Relaxed structures from a DFT study of interstitial Be at the Lomer edge dislocation in Si (Fd-3m)

They can include metastable forms and reference structures, such as a clean host or a free molecule. Learned potentials proposed many of the starting structures, and made any amorphous part.

The defect in the dipole's cell (BeSi560, charge +2), relaxed in r2SCAN:
561
Lattice="19.118 -19.3038 -1.9265 19.1181 19.3038 1.9234 0 0 15.3992" pbc="T T T"
Si 19.195 -17.251 -0.002
Si 21.213 -15.867 -0.002
Si 17.388 -15.84 -0.003
Si 15.896 -11.677 -0.002
Si 19.628 -11.74 -0.002
Si 23.468 -11.735 -0.003
Si 12.13 -11.548 -0.005
Si 25.448 -10.372 -0.003
Si 10.199 -10.285 0.002
Si 14.055 -10.287 -0.003
Si 17.786 -10.316 -0.002
Si 21.551 -10.346 -0.003
Si 8.273 -6.467 -0.001
Si 12.115 -6.468 -0.002
Si 15.825 -6.308 -0.002
Si 19.532 -6.188 0.001
Si 23.395 -6.168 -0.002
Si 27.352 -6.041 -0.003
Si 31.28 -6.043 -0.004
Si 10.194 -5.235 -0.001
Si 6.49 -5.019 -0.001
Si 13.899 -5.02 -0.002
Si 17.578 -4.814 -0.002
Si 21.4 -4.8 0
Si 25.289 -4.745 -0.005
Si 33.337 -4.742 -0.003
Si 29.316 -4.585 -0.008
Si 9.001 -1.243 -0.001
Si 11.383 -1.244 -0.001
Si 5.409 -0.764 0
Si 14.972 -0.765 -0.002
Si 1.539 -0.71 0
Si 18.842 -0.712 -0.003
Si 22.716 -0.666 -0.003
Si 35.904 -0.67 -0.004
Si 26.668 -0.571 -0.007
Si 31.964 -0.551 -0.003
Si 18.844 -18.593 1.923
Si 17.581 -14.486 1.923
Si 21.394 -14.497 1.923
Si 19.532 -13.106 1.923
Si 23.395 -13.137 1.922
Si 15.833 -12.989 1.923
Si 10.196 -9.001 1.924
Si 14.051 -9.006 1.923
Si 17.784 -8.981 1.923
Si 21.55 -8.956 1.922
Si 25.448 -8.938 1.922
Si 29.313 -8.932 1.922
Si 8.263 -7.74 1.924
Si 12.13 -7.74 1.924
Si 15.895 -7.62 1.923
Si 19.629 -7.56 1.923
Si 23.47 -7.572 1.922
Si 27.376 -7.489 1.921
Si 10.193 -3.99 1.924
Si 6.582 -3.719 1.924
Si 13.803 -3.72 1.924
Si 17.384 -3.46 1.923
Si 21.213 -3.43 1.93
Si 25.164 -3.352 1.924
Si 33.467 -3.346 1.924
Si 29.331 -3.131 1.92
Si 8.505 -2.475 1.924
Si 11.882 -2.476 1.924
Si 4.985 -2.096 1.925
Si 15.399 -2.096 1.923
Si 19.193 -2.053 1.922
Si 23.064 -2.017 1.919
Si 35.568 -2.022 1.922
Si 27.077 -1.928 1.907
Si 31.568 -1.901 1.92
Si 7.936 1.895 1.924
Si 12.446 1.894 1.923
Si 3.935 2.021 1.924
Si 16.448 2.02 1.922
Si 20.299 2.053 1.915
Si 24.107 2.096 1.908
Si 34.517 2.098 1.92
Si 27.633 2.486 1.896
Si 31.002 2.49 1.906
Si 10.191 3.11 1.924
Si 6.041 3.343 1.924
Si 14.341 3.342 1.923
Si 18.284 3.441 1.921
Si 22.106 3.462 1.928
Si 32.93 3.732 1.917
Si 25.693 3.758 1.851
Si 29.319 4.011 1.93
Si 8.256 7.481 1.924
Si 12.13 7.48 1.924
Si 16.036 7.569 1.923
Si 19.876 7.565 1.922
Si 23.617 7.628 1.925
Si 27.379 7.762 1.924
Si 10.193 8.923 1.924
Si 14.055 8.932 1.924
Si 17.951 8.958 1.924
Si 21.72 8.985 1.927
Si 25.455 9.02 1.925
Si 23.68 12.999 1.922
Si 16.112 13.135 1.924
Si 19.976 13.11 1.924
Si 18.111 14.498 1.924
Si 21.926 14.49 1.923
Si 19.195 -17.251 3.848
Si 21.213 -15.867 3.848
Si 17.388 -15.841 3.848
Si 15.896 -11.677 3.849
Si 19.628 -11.74 3.848
Si 23.468 -11.735 3.847
Si 25.448 -10.372 3.847
Si 10.199 -10.285 3.845
Si 14.055 -10.288 3.849
Si 17.786 -10.316 3.848
Si 21.551 -10.346 3.847
Si 8.272 -6.467 3.85
Si 12.115 -6.468 3.849
Si 15.824 -6.309 3.849
Si 19.528 -6.193 3.848
Si 23.394 -6.171 3.847
Si 27.353 -6.044 3.847
Si 31.28 -6.044 3.847
Si 10.194 -5.235 3.849
Si 6.489 -5.019 3.849
Si 13.898 -5.02 3.849
Si 17.577 -4.815 3.848
Si 21.396 -4.808 3.848
Si 25.29 -4.75 3.847
Si 33.338 -4.744 3.847
Si 29.317 -4.586 3.847
Si 9.001 -1.242 3.849
Si 11.383 -1.244 3.849
Si 5.408 -0.764 3.849
Si 14.973 -0.765 3.848
Si 1.537 -0.71 3.849
Si 18.841 -0.715 3.848
Si 22.685 -0.665 3.847
Si 35.899 -0.669 3.847
Si 26.7 -0.603 3.848
Si 31.952 -0.553 3.847
Si 7.543 0.546 3.849
Si 12.84 0.546 3.849
Si 3.6 0.669 3.849
Si 16.781 0.67 3.848
Si 20.636 0.725 3.848
Si 24.575 0.709 3.849
Si 34.091 0.77 3.846
Si 28.125 1.227 3.846
Si 30.537 1.281 3.847
Be 26.02 2.58 3.844
Si 10.192 4.57 3.849
Si 6.168 4.739 3.849
Si 14.215 4.738 3.849
Si 18.104 4.806 3.848
Si 21.908 4.814 3.849
Si 25.617 5.042 3.847
Si 33.023 5.026 3.847
Si 29.334 5.256 3.847
Si 8.23 6.034 3.849
Si 12.153 6.033 3.849
Si 16.104 6.168 3.849
Si 19.961 6.202 3.849
Si 23.656 6.302 3.847
Si 27.415 6.481 3.847
Si 31.255 6.489 3.847
Si 17.955 10.347 3.849
Si 21.723 10.325 3.848
Si 25.456 10.305 3.848
Si 14.059 10.366 3.849
Si 16.036 11.733 3.849
Si 19.876 11.744 3.848
Si 23.61 11.688 3.848
Si 12.131 11.815 3.848
Si 22.117 15.845 3.848
Si 18.292 15.867 3.849
Si 20.307 17.251 3.848
Si 12.13 -11.549 3.852
Si 18.848 -18.593 5.773
Si 17.58 -14.486 5.773
Si 21.394 -14.497 5.772
Si 19.532 -13.107 5.773
Si 23.395 -13.137 5.772
Si 15.833 -12.988 5.775
Si 10.193 -9.008 5.773
Si 14.051 -9.006 5.775
Si 17.783 -8.981 5.774
Si 21.55 -8.956 5.772
Si 25.448 -8.938 5.772
Si 29.313 -8.932 5.772
Si 8.262 -7.743 5.773
Si 12.127 -7.744 5.772
Si 15.895 -7.62 5.774
Si 19.629 -7.56 5.773
Si 23.469 -7.572 5.773
Si 27.376 -7.489 5.773
Si 10.193 -3.99 5.774
Si 6.582 -3.719 5.774
Si 13.804 -3.72 5.773
Si 17.384 -3.461 5.773
Si 21.214 -3.429 5.765
Si 25.164 -3.352 5.769
Si 33.467 -3.346 5.771
Si 29.331 -3.131 5.775
Si 8.505 -2.475 5.773
Si 11.882 -2.476 5.774
Si 4.985 -2.097 5.774
Si 15.4 -2.096 5.773
Si 19.193 -2.053 5.774
Si 23.064 -2.016 5.775
Si 35.568 -2.022 5.772
Si 27.078 -1.928 5.788
Si 31.568 -1.901 5.775
Si 7.936 1.895 5.774
Si 12.446 1.894 5.774
Si 3.935 2.021 5.774
Si 16.447 2.02 5.774
Si 20.299 2.053 5.781
Si 24.107 2.095 5.789
Si 34.517 2.098 5.773
Si 27.633 2.486 5.797
Si 31.001 2.489 5.788
Si 10.191 3.11 5.774
Si 6.041 3.343 5.774
Si 14.341 3.342 5.774
Si 18.284 3.441 5.776
Si 22.106 3.463 5.769
Si 32.929 3.732 5.776
Si 25.692 3.757 5.842
Si 29.319 4.011 5.764
Si 8.256 7.48 5.774
Si 12.13 7.48 5.774
Si 16.036 7.569 5.774
Si 19.877 7.565 5.775
Si 23.617 7.628 5.77
Si 27.379 7.762 5.771
Si 10.193 8.923 5.774
Si 14.055 8.932 5.774
Si 17.951 8.957 5.774
Si 21.72 8.985 5.768
Si 25.455 9.02 5.77
Si 23.68 12.999 5.773
Si 16.113 13.134 5.774
Si 19.976 13.11 5.773
Si 18.111 14.497 5.773
Si 21.926 14.49 5.773
Si 19.199 -17.251 7.698
Si 21.215 -15.867 7.697
Si 17.392 -15.842 7.698
Si 15.896 -11.677 7.7
Si 19.628 -11.74 7.698
Si 23.468 -11.735 7.697
Si 12.126 -11.555 7.699
Si 25.448 -10.372 7.697
Si 10.2 -10.283 7.701
Si 14.052 -10.293 7.697
Si 17.786 -10.316 7.699
Si 21.551 -10.346 7.697
Si 8.272 -6.469 7.699
Si 12.114 -6.469 7.697
Si 15.825 -6.309 7.699
Si 19.532 -6.188 7.694
Si 23.395 -6.168 7.696
Si 27.352 -6.041 7.697
Si 31.28 -6.043 7.698
Si 10.193 -5.236 7.698
Si 6.489 -5.02 7.698
Si 13.898 -5.021 7.697
Si 17.577 -4.815 7.698
Si 21.4 -4.8 7.695
Si 25.289 -4.745 7.699
Si 33.337 -4.743 7.698
Si 29.317 -4.585 7.703
Si 9.001 -1.243 7.699
Si 11.383 -1.244 7.699
Si 5.409 -0.765 7.699
Si 14.972 -0.765 7.698
Si 1.539 -0.71 7.699
Si 18.842 -0.712 7.699
Si 22.716 -0.666 7.699
Si 35.904 -0.67 7.697
Si 26.668 -0.571 7.702
Si 31.965 -0.551 7.697
Si 7.543 0.545 7.699
Si 12.839 0.545 7.699
Si 3.602 0.668 7.699
Si 16.78 0.668 7.699
Si 20.651 0.709 7.702
Si 24.545 0.744 7.71
Si 34.098 0.765 7.698
Si 28.122 1.216 7.714
Si 30.506 1.24 7.702
Si 10.192 4.57 7.699
Si 6.168 4.739 7.699
Si 14.216 4.739 7.699
Si 18.107 4.808 7.701
Si 21.925 4.813 7.703
Si 33.023 5.029 7.702
Si 29.315 5.24 7.703
Si 8.23 6.034 7.699
Si 12.153 6.033 7.699
Si 16.105 6.168 7.699
Si 19.971 6.195 7.697
Si 23.659 6.325 7.699
Si 27.414 6.5 7.701
Si 31.239 6.474 7.695
Si 17.955 10.347 7.699
Si 21.725 10.321 7.696
Si 25.455 10.3 7.699
Si 14.059 10.366 7.699
Si 16.036 11.733 7.699
Si 19.878 11.741 7.696
Si 23.611 11.685 7.697
Si 12.131 11.814 7.699
Si 22.117 15.845 7.698
Si 18.292 15.867 7.698
Si 20.307 17.251 7.698
Si 25.612 5.085 7.758
Si 18.85 -18.594 9.623
Si 17.581 -14.486 9.623
Si 21.394 -14.497 9.622
Si 19.532 -13.106 9.622
Si 23.395 -13.136 9.622
Si 15.829 -12.992 9.623
Si 10.197 -9.001 9.623
Si 14.049 -9.009 9.623
Si 17.786 -8.978 9.622
Si 21.55 -8.955 9.621
Si 25.448 -8.937 9.622
Si 29.313 -8.931 9.622
Si 8.262 -7.742 9.624
Si 12.13 -7.74 9.623
Si 15.894 -7.622 9.623
Si 19.631 -7.555 9.621
Si 23.469 -7.57 9.622
Si 27.375 -7.488 9.622
Si 10.192 -3.991 9.623
Si 6.582 -3.72 9.624
Si 13.802 -3.722 9.623
Si 17.385 -3.459 9.622
Si 21.214 -3.433 9.621
Si 25.163 -3.347 9.623
Si 33.467 -3.345 9.622
Si 29.322 -3.119 9.624
Si 8.504 -2.476 9.623
Si 11.881 -2.477 9.624
Si 4.985 -2.097 9.624
Si 15.399 -2.097 9.623
Si 19.195 -2.053 9.623
Si 23.06 -2.022 9.624
Si 35.57 -2.023 9.622
Si 27.065 -1.911 9.631
Si 31.57 -1.899 9.623
Si 7.937 1.895 9.624
Si 12.445 1.894 9.623
Si 3.937 2.021 9.624
Si 16.445 2.02 9.624
Si 20.299 2.053 9.625
Si 24.097 2.098 9.623
Si 34.525 2.098 9.622
Si 27.629 2.479 9.625
Si 31.005 2.478 9.625
Si 10.191 3.11 9.623
Si 6.042 3.343 9.623
Si 14.339 3.342 9.624
Si 18.284 3.437 9.624
Si 22.11 3.456 9.626
Si 25.702 3.71 9.633
Si 32.929 3.721 9.622
Si 29.317 3.991 9.624
Si 8.256 7.481 9.624
Si 12.13 7.48 9.624
Si 16.035 7.569 9.624
Si 19.878 7.563 9.624
Si 23.61 7.633 9.629
Si 27.383 7.763 9.633
Si 10.193 8.923 9.624
Si 14.055 8.932 9.624
Si 17.952 8.956 9.623
Si 21.717 8.989 9.623
Si 25.454 9.017 9.623
Si 23.68 12.997 9.622
Si 16.113 13.135 9.623
Si 19.977 13.109 9.622
Si 18.112 14.497 9.622
Si 21.926 14.49 9.622
Si 19.199 -17.251 11.547
Si 21.215 -15.867 11.547
Si 17.392 -15.842 11.547
Si 15.897 -11.675 11.546
Si 19.628 -11.739 11.547
Si 23.468 -11.734 11.547
Si 12.126 -11.555 11.547
Si 25.448 -10.371 11.547
Si 10.2 -10.283 11.546
Si 14.052 -10.292 11.549
Si 17.788 -10.314 11.547
Si 21.551 -10.345 11.547
Si 8.272 -6.469 11.549
Si 12.114 -6.469 11.549
Si 15.825 -6.308 11.547
Si 19.53 -6.19 11.547
Si 23.395 -6.169 11.547
Si 27.352 -6.04 11.547
Si 31.278 -6.041 11.547
Si 10.193 -5.236 11.549
Si 6.489 -5.02 11.549
Si 13.898 -5.021 11.549
Si 17.577 -4.814 11.547
Si 21.397 -4.804 11.547
Si 25.289 -4.747 11.547
Si 33.337 -4.743 11.547
Si 29.315 -4.581 11.547
Si 9.001 -1.243 11.548
Si 11.383 -1.244 11.548
Si 5.41 -0.765 11.549
Si 14.972 -0.765 11.547
Si 1.541 -0.71 11.549
Si 18.843 -0.711 11.548
Si 22.718 -0.667 11.547
Si 35.907 -0.669 11.546
Si 26.666 -0.55 11.547
Si 31.968 -0.548 11.547
Si 7.544 0.545 11.549
Si 12.838 0.545 11.548
Si 3.603 0.668 11.549
Si 16.78 0.668 11.548
Si 20.652 0.708 11.547
Si 24.532 0.758 11.548
Si 34.101 0.765 11.546
Si 28.128 1.234 11.546
Si 30.51 1.24 11.547
Si 10.192 4.57 11.549
Si 6.168 4.74 11.548
Si 14.215 4.739 11.549
Si 18.107 4.807 11.548
Si 21.923 4.817 11.548
Si 25.607 5.034 11.546
Si 33.019 5.024 11.547
Si 29.316 5.242 11.547
Si 8.23 6.034 11.549
Si 12.153 6.033 11.549
Si 16.106 6.167 11.548
Si 19.97 6.195 11.548
Si 23.674 6.31 11.547
Si 27.396 6.474 11.547
Si 31.238 6.474 11.546
Si 17.956 10.346 11.548
Si 21.722 10.326 11.547
Si 25.455 10.302 11.547
Si 14.059 10.366 11.549
Si 16.036 11.732 11.549
Si 19.875 11.744 11.548
Si 23.61 11.687 11.547
Si 12.131 11.815 11.55
Si 22.117 15.844 11.548
Si 18.294 15.866 11.548
Si 20.308 17.251 11.548
Si 18.848 -18.593 13.472
Si 17.58 -14.486 13.471
Si 21.394 -14.497 13.472
Si 19.532 -13.106 13.472
Si 23.395 -13.136 13.472
Si 15.833 -12.987 13.471
Si 10.193 -9.007 13.474
Si 14.051 -9.005 13.471
Si 17.785 -8.979 13.473
Si 21.55 -8.955 13.472
Si 25.448 -8.937 13.472
Si 29.313 -8.931 13.472
Si 8.262 -7.743 13.474
Si 12.127 -7.744 13.474
Si 15.895 -7.619 13.472
Si 19.631 -7.556 13.474
Si 23.469 -7.57 13.472
Si 27.375 -7.488 13.471
Si 10.193 -3.99 13.473
Si 6.582 -3.719 13.473
Si 13.804 -3.72 13.473
Si 17.385 -3.46 13.472
Si 21.214 -3.433 13.473
Si 25.163 -3.347 13.47
Si 33.466 -3.345 13.472
Si 29.322 -3.119 13.47
Si 8.504 -2.475 13.473
Si 11.882 -2.476 13.473
Si 4.985 -2.096 13.474
Si 15.4 -2.096 13.472
Si 19.195 -2.054 13.472
Si 23.06 -2.021 13.47
Si 35.569 -2.022 13.471
Si 27.065 -1.911 13.463
Si 31.57 -1.899 13.47
Si 7.937 1.895 13.473
Si 12.445 1.894 13.473
Si 3.937 2.021 13.474
Si 16.445 2.02 13.472
Si 20.299 2.053 13.47
Si 24.096 2.098 13.473
Si 34.525 2.098 13.47
Si 27.629 2.479 13.467
Si 31.005 2.478 13.47
Si 10.191 3.11 13.473
Si 6.042 3.343 13.473
Si 14.339 3.342 13.473
Si 18.284 3.437 13.472
Si 22.109 3.456 13.471
Si 25.702 3.71 13.46
Si 32.929 3.721 13.471
Si 29.317 3.991 13.469
Si 8.256 7.481 13.473
Si 12.13 7.481 13.473
Si 16.036 7.569 13.473
Si 19.878 7.563 13.473
Si 23.609 7.634 13.465
Si 27.383 7.764 13.462
Si 10.193 8.924 13.473
Si 14.055 8.932 13.473
Si 17.952 8.956 13.474
Si 21.717 8.99 13.472
Si 25.454 9.017 13.472
Si 23.68 12.998 13.473
Si 16.112 13.135 13.473
Si 19.977 13.109 13.474
Si 18.112 14.496 13.474
Si 21.926 14.49 13.473
Si 25.612 5.086 15.334
Si 7.543 0.546 15.398
Si 12.839 0.545 15.398
Si 3.602 0.668 15.399
Si 16.78 0.668 15.396
Si 20.651 0.709 15.393
Si 24.545 0.744 15.386
Si 34.098 0.766 15.394
Si 28.122 1.216 15.378
Si 30.506 1.24 15.393
Si 10.192 4.57 15.398
Si 6.168 4.74 15.398
Si 14.216 4.739 15.398
Si 18.107 4.808 15.395
Si 21.926 4.813 15.393
Si 33.023 5.029 15.391
Si 29.315 5.24 15.39
Si 8.23 6.034 15.398
Si 12.153 6.033 15.398
Si 16.105 6.168 15.398
Si 19.971 6.195 15.399
Si 23.659 6.326 15.395
Si 27.415 6.5 15.393
Si 31.239 6.474 15.398
Si 17.955 10.348 15.398
Si 21.725 10.321 15.399
Si 25.455 10.3 15.396
Si 14.059 10.366 15.398
Si 16.036 11.733 15.398
Si 19.878 11.741 15.4
Si 23.611 11.686 15.398
Si 12.131 11.815 15.397
Si 22.117 15.845 15.398
Si 18.293 15.867 15.398
Si 20.307 17.251 15.397
